Calculated properties

interstitially incorporated H close to where an amorphous Al2O3 film meets bixbyite-phase In2O3(001), 4.9 Å into the amorphous Al2O3 from interface 2, bonded to 1 O at charge +1, bonded to 2 Al at charge -1, Fermi level at the VBM of bixbyite In2O3, against H2 molecules by HSE (remark: one site in one model; not checked against measurements) => E^f (q = +1) -3.07 eV, E^f (q = 0) 2.42 eV, E^f (q = -1) 4.87 eV
SiHOC(CH3)(CHC(CH3)(O)) adsorbed on Si-terminated MnP-type RhSi(011) (axes b < a < c) by optB88-vdW//rev-vdW-DF2 (remark: the same calculation in rev-vdW-DF2 missed its lab check) => ΔE_form (ref. CH4(g), H2O(g), SiH4(g), H2(g)) 1.95 eV
MoO2(HBr)NBr on Mo/N-terminated β-Mo2N(001) by r²SCAN+rVV10//rev-vdW-DF2 (remark: the same calculation in rev-vdW-DF2 missed its lab check) => reaction energy of formation from solid molybdenum and the gases HBr, NH3, H2O and H2 -4.53 eV
substitutional F on the O site in amorphous In-Ga-O (In:Ga = 3:1), O site, d(In–O) = 2.14, 2.19, 2.28 Å in the defect-free cell, E_F = E_CBM, chemical potentials from ½F2 and ½O2 by DD-PBE0 (remark: a learned potential made the glass; not checked against measurements; one site in one model) => defect formation energy E^f[X^q] for q = +1 -1.30 eV, defect formation energy E^f[X^q] for q = -1 1.48 eV
an O vacancy holding one H in amorphous In-Ga oxide (In:Ga = 2:1), mean over sites, Fermi level at the conduction band minimum, against ½O2 and ½H2 by HISS (remark: a learned potential made the glass; not checked against measurements) => defect formation energy E^f[X^q] for q = +1 3.48 eV
V_Si near the SiO2/Si(001) interface, model 3, distance to interface 2: 3.3 Å, within Si, site coordination: 4 Si, Fermi level: Si VBM, reference phase: Si by r²SCAN (remark: one site in one model; a nearby site is lower; a lower state of another sort isn't counted; the defect moves or rebonds away from this site; not checked against measurements) => E^f (q = -2) 4.59 eV
AlH2Cp adsorbed on Al/Rh-terminated RhAl(110) by rev-vdW-DF2 (remark: this method missed its lab check; some starts fell apart, so it may be short-lived) => formation energy (against AlH2Cp(g)) -3.32 eV, formation energy relative to Al(s), CH4(g) and H2(g) 3.26 eV
Me-amd adsorbed on Co/Si-terminated CoSi(100), Me-amd: N,N'-dimethylacetamidinate by rev-vdW-DF2 (remark: this method missed its lab check) => formation energy (gas-phase references: CH4, NH3, H2) 2.40 eV
SiHOC(CH3)(CHC(CH3)(O)) adsorbed on Sc/Si-terminated ScSi(010) (axes c < a < b) by optB88-vdW//rev-vdW-DF2 (remark: the same calculation in rev-vdW-DF2 missed its lab check; the program warned about an electronic state) => ΔE_form (ref. CH4(g), H2O(g), SiH4(g), H2(g)) 1.72 eV
O-vacancy defect near the interface between GeO2 and Ge(001), depth 2.5 Å in a-GeO2 from interface 2, site with 2 Ge bonds, Fermi level at the Ge valence-band maximum, referenced to O2 molecules by r²SCAN (remark: one site in one model; not checked against measurements) => E^f (q = +2) 5.61 eV, E^f (q = 0) 3.57 eV, E^f (q = -1) 4.42 eV
N vacancy near the interface of Si3N4 on polar GaN surfaces, 5.3 Å deep in a-Si3N4 on N-face GaN (000-1), interface 2, 3 Si neighbours, Fermi level at the GaN valence-band maximum, chemical potential from the N2 molecule by r²SCAN (remark: one site in one model; includes a wider rearrangement of the stack; the defect moves or rebonds away from this site; not checked against measurements) => E^f (q = +1) 1.43 eV
Ru(cyclo[CCHCHCHCH])Cp adsorbed on Ru(10-11) by rev-vdW-DF2 (remark: this method missed its lab check) => formation energy relative to Ru(s), CH4(g) and H2(g) 8.29 eV
AlH(Me-amd) adsorbed on Al/Sc-terminated Al3Sc(111), Me-amd: N,N'-dimethylacetamidinate by optB88-vdW//rev-vdW-DF2 (remark: the same calculation in rev-vdW-DF2 missed its lab check) => formation energy referenced to solid Al and gas-phase CH4, NH3 and H2 2.10 eV
interstitial O near the interface of amorphous HfO2 on amorphous InGaZnO4, 0.5 Å into the amorphous HfO2 from interface 1, bonded to 1 Hf + 1 O + 1 Zn at charge 0, bonded to 1 Hf + 1 In + 1 Zn at charge -2, Fermi level at the VBM of amorphous InGaZnO4, against O2 molecules by HISS (remark: one site in one model; not checked against measurements) => E^f (q = 0) 0.37 eV
PF* on mixed Ru/Si-terminated RuSi(110) (CsCl structure) by r²SCAN+rVV10//rev-vdW-DF2 (remark: the same calculation in rev-vdW-DF2 missed its lab check) => formation energy (gas-phase references: HF, PH3, H2) -1.22 eV
extra H atom at an interstitial site near the amorphous HfO2/amorphous InGa3Zn2O8 interface, 0.9 Å into the amorphous InGa3Zn2O8 from interface 1, bonded to 1 O at charge +1, bonded to 1 O at charge -1, Fermi level at the VBM of amorphous InGa3Zn2O8, against H2 molecules by HISS (remark: one site in one model; not checked against measurements) => E^f (q = +1) -4.27 eV
N on O's site in amorphous In-Ga-Zn oxide (In:Ga:Zn = 1:1:2), mean over 3 sites with 2 Ga + 2 Zn around the defect's anion, Fermi level at the conduction band minimum, against ½N2 and ½O2 by HSE (remark: a learned potential made the glass; not checked against measurements, and a related check on crystals missed) => defect formation energy E^f[X^q] for q = -1 3.63 eV
CH3NH adsorbate on PtSi(011) with Si termination, indexed with axes b < a < c by optB88-vdW//rev-vdW-DF2 (remark: the same calculation in rev-vdW-DF2 missed its lab check) => formation energy (gas-phase references: CH4, NH3, H2) -0.37 eV
CHCO on Ir(211) by r²SCAN+rVV10//rev-vdW-DF2 (remark: the same calculation in rev-vdW-DF2 missed its lab check) => formation energy (gas-phase references: CH4, H2O, H2) 1.96 eV
Ti(N(CH3)2)Cl2 adsorbed on Si/Ti-terminated C54-TiSi2(131) (axes a < b < c) by rev-vdW-DF2 (remark: this method missed its lab check) => reaction energy of formation from solid titanium and the gases CH4, NH3, HCl and H2 -4.77 eV
one Si atom replacing C in the vicinity of the SiO2/4H-SiC(11-20) interface, 2.0 Å into the 4H-SiC from interface 2, at a site bonded to 4 Si, Fermi level at the VBM of 4H-SiC, against Si and graphite by HSE (remark: one site in one model; not checked against measurements) => E^f (q = +1) 2.01 eV, E^f (q = 0) 2.59 eV, E^f (q = -1) 5.87 eV
interstitial H near the interface of amorphous Al2O3 on amorphous In3GaZn2O8, 3.2 Å into the amorphous Al2O3 from interface 1, bonded to 1 O at charge +1, bonded to 3 Al at charge -1, Fermi level at the VBM of amorphous In3GaZn2O8, against H2 molecules by HSE (remark: one site in one model; not checked against measurements) => E^f (q = +1) -2.81 eV, E^f (q = 0) 2.58 eV, E^f (q = -1) 4.81 eV
CoH(PF2)(PF3)2 on the Al/Co-terminated (110) surface of CoAl by RPBE//rev-vdW-DF2 (remark: the same calculation in rev-vdW-DF2 missed its lab check; the program warned about an electronic state; some starts fell apart, so it may be short-lived) => formation energy referenced to solid Co and gas-phase HF, PH3 and H2 -5.21 eV
adsorbed CH2NCH2 on the Ni-terminated (100) surface of δ-Ni2Si (axis convention b < a < c) by optB88-vdW//rev-vdW-DF2 (remark: the same calculation in rev-vdW-DF2 missed its lab check) => formation energy (gas-phase references: CH4, NH3, H2) 2.19 eV